Calculated properties

rev-vdW-DF2 run on CH3CH2I adsorbed on an Ir(111) slab already carrying 2.5 Me-amd per nm², 1.61 nm² cell, Me-amd: N,N'-dimethylacetamidinate finished: shortest bond from adsorbate I to surface Ir = 2.74 Å, C-H bond length within the adsorbate = 1.10 Å, C-C bond length within the adsorbate = 1.51 Å, C-I bond length within the adsorbate = 2.30 Å